* CuSn2ZnO4 (#99), at a pressure of 1 GPa: r2SCAN+D3(BJ) unit cell dimension a 3.801 Å, unit-cell edge length c 7.662 Å, mass per unit volume 6.457 g cm⁻³, average nearest-neighbour interatomic distance 2.031 Å, d_min(O–first shell) 1.931 Å, largest O–ligand distance in the first coordination shell 2.184 Å
* Ge3Si5 (Cm), +2% uniaxial strain along [100]: GFN1-xTB (tight binding) strain energy 3.309 meV/atom, stress along the uniaxial loading direction (positive for tension) 2.332 GPa